Calculated properties

Formula  Space group  Case  Theory  Remark  Result
beta-Si3N4  P63/m  neutral N interstitial, 28-atom cell  DFT-r2SCAN  -  net spin moment of the cell 1 μB; largest spin moment on one atom 0.316 μB
triclinic Na₂AgBi₃S₆  P1̄  neutral Bi-site vacancy (V(Bi)) (site 1 of 2), simulation box of 24 atoms  RPBE  doubtful  net spin moment of the cell 0.302 μB; largest spin moment on one atom 0.053 μB
monoclinic ordered Sn₀.₃Ge₀.₄Si₀.₃  Cm  P substituting for Si (P(Si)) (site 2 of 3), 1 out of 9  DFT-r2SCAN  -  theoretical widest gap near the Fermi level 0.261 eV; theoretical gap between filled and empty levels 0.000 eV
monoclinic indium tribromide (InBr₃)  C2/m  -  DFT (LDA)  -  mean electron mass 0.37 electron masses
trigonal SnGe₂  P3̄m1  -  PBEsol+D3(BJ)  -  density of states within about 0.2 eV of the Fermi level 0.058 states/eV per atom
RuNiSnSi  Pmn21  -  DFT-PBE  -  volume 16.0 Å³ per atom
face-centered cubic titanium  -  (001) face, 6.1 Å slab  DFT-PBEsol  -  density of states within about 0.2 eV of the Fermi level 2.249 states/eV per atom
Ti2SiGeO8  Immm  -  DFT-PBEsol  -  hole mass (harmonic mean over directions) 1.704 m_e; shear modulus (Hill average) 132.8 GPa; Young's modulus (Hill average) 336.5 GPa; highest zone-centre vibration of the computed cell 824.4 cm⁻¹; energy of mixing from TiGeO4 and TiSiO4 in the Cmmm structure 2.520 meV/atom; Poisson's ratio (Hill average) 0.266